## monoclinic NaSi<sub>6</sub>N<sub>4</sub> (Cc)
HSE06 results
calculated bandgap energy: 1.61 eV